Simulation summary

DFT (PBEsol) gives a (100)-oriented orthorhombic intermetallic Ti$_{2}$ZnAl$_{3}$ surface [Cmmm, No. 65] (7.7 Å film) a specific surface energy of 1.98 J/m².